Simulation summary

HISS gives the point defect Br(B) in AlB2-type MgB2 (P6/mmm) (1 out of 48) an electronic DOS in a window of about ±0.4 eV centered on the Fermi energy of 0.125 states/eV per atom. HSE06 gives the point defect Ir(Zn) in stannite-type Cu2ZnGeTe4 (1 out of 5) (remark: doubtful: it includes the strain energy of another functional's geometry) a substitution energy E_sub of 2.67 eV. r2SCAN predicts that the neutral point defect Vac(N) in Sc2NS (P63/mmc) (simulation box of 32 atoms) has an electronic DOS in a window of about ±0.4 eV centered on the Fermi energy of 0.397 states/eV per atom. LDA gives the neutral point defect Te(Ag) (5-fold site) in Ag3TeS3 (P21/m) (simulation box of 28 atoms) an electronic DOS in a window of about ±0.4 eV centered on the Fermi energy of 0.351 states/eV per atom. MS2 predicts that Ga4Al2PSb5 (R3) (remark: doubtful: it includes the strain energy of another functional's geometry) has a heat of formation of -0.18 eV/atom. r2SCAN gives Pt3B2 (R-3c) a volume per atom of 12.3 Å3/atom. HSE06 gives a neutral Y interstitial in YGaAl2 (P4/mmm) (32-atom cell, from the pure elements) (remark: doubtful: it includes the strain energy of another functional's geometry) an E_f of 1.02 eV. r2SCAN+D3(BJ) gives ordered SnSTe0.25Se0.75 (Pm) an electronic DOS in a window of about ±0.4 eV centered on the Fermi energy of 0.073 states/eV per atom and a mixing enthalpy with respect to Pmc21 SnSSe and Pmc21 SnSTe of 8.781 meV per atom.